Simulation summary

A Mg_In-Mo_In pair in cubic In₂O₃ (charge +1, spin 1/2, on the In site with 6 O at a mean 2.18 Å and the In site with 6 O at a mean 2.19 Å, about C1 symmetry, nucleus: Mo with 6 O at 1.81 to 2.20 Å, part of the defect and with the most spin) was studied in DFT-HSE06, where its Voronoi spin population of the atom equals 0.819 electrons, its s-orbital spin population in the atom's PAW sphere equals 0.004 electrons, its d-orbital spin population in the atom's PAW sphere equals 0.758 electrons and its f-orbital spin population in the atom's PAW sphere equals 0.001 electrons.